Computed values

- monoclinic Zr$_{6}$C$_{3}$N$_{2}$(001) (space group C2/m), outermost layer half a layer of N, subsurface 3 Zr: r2SCAN directionally averaged tensile surface stress 0.2 N/m
- cubic CaF$_{2}$ (space group Fm$\bar{3}$m), lanthanum–yttrium defect pair (LaCa–YCa): HSE06 (remark: the host may rearrange around La_Ca–Y_Ca(-1); the host may rearrange around La_Ca(-2); some electrons of La_Ca(-2) may be the host's own; a lower state of La_Ca(-2) may be missing; the host may rearrange around Y_Ca(-1)) pairing energy (Fermi level at the conduction band minimum, energy cost of separating the pair) 0.45 eV
- Al2O3 (space group Pbcn), self-trapped electron: r2SCAN (remark: no self-trapped carrier was found) self-trapping energy 0.00 eV
- tetragonal YSi$_{3}$(110) (space group I4/mmm), outermost layer Si, subsurface Si and Y: r2SCAN vacuum work function 4.83 eV
- fergusonite LaNbO$_{4}$ (space group C2/c), magnesium replacing lanthanum (MgLa): DD-RSH-CAM (+3/+2) defect level above the top of the valence band 1.07 eV, (+3/+2) defect level below the bottom of the conduction band 5.51 eV
- CaMn$_{2}$O$_{4}$ marokite(100), outermost layer Ca, subsurface O and Mn$_{2}$O$_{3}$, from the bulk band edges: r2SCAN+U IP 3.44 eV
- monoclinic BaV$_{2}$TeO$_{8}$ (space group P2$_{1}$/c), vanadium antisite on the tellurium site: HSE06 (+1/0) defect level above the top of the valence band 1.28 eV, (+1/0) defect level below the bottom of the conduction band 2.60 eV, (0/−1) defect level above the top of the valence band 2.30 eV, (0/−1) defect level below the bottom of the conduction band 1.58 eV
- Zn2GaF8 (space group P-1): r2SCAN+rVV10 (remark: The free layer's work function lies outside the usual range, so it may be wrong) computed electronic band gap of a single layer 0.00 eV, computed single-layer bandgap for one spin direction 6.77 eV
- 4H-SiC (space group P6$_{3}$mc), chromium replacing carbon (CrC), Wyck. 2a, frac. coords. 0 0 0.19: HSE06 (remark: further charges may be stable) (+3/+2) defect level above the top of the valence band 0.06 eV, (+3/+2) defect level below the bottom of the conduction band 3.08 eV, (+2/+1) defect level above the top of the valence band 0.58 eV, (+2/+1) defect level below the bottom of the conduction band 2.56 eV, (+1/0) defect level below the bottom of the conduction band 0.95 eV, (0/−1) defect level above the top of the valence band 2.91 eV; vs expt.: SiC (4H, P63mc): defect level below the conduction band = 0.18 eV (for Cr, donor), defect level below the conduction band = 0.18 eV (for Cr, acceptor)
- 6H-ZnS(21$\bar{3}$0), outermost layer ZnS, subsurface ZnS: r2SCAN occupied surface-state energy referenced to the valence band top 1.06 eV, directionally averaged tensile surface stress 0.1 N/m
- orthorhombic Al$_{4}$SnO$_{7}$ (space group Pmn2$_{1}$), fluorine replacing oxygen (FO), 4b site (0.15, 0.2, 0.66), under growth conditions most favorable to the defect: r2SCAN with HSE06 band edges charge-state +1 formation energy (E$_{F}$ at the VB maximum) -1.68 eV, charge-state 0 formation energy (E$_{F}$ at the VB maximum) 2.00 eV, charge-state -1 formation energy (E$_{F}$ at the VB maximum) 6.28 eV
- tetragonal Cu$_{3}$Si(114) (space group I4/mmm), outermost layer Cu$_{3}$Si, subsurface Cu$_{3}$Si: r2SCAN vacuum work function 4.88 eV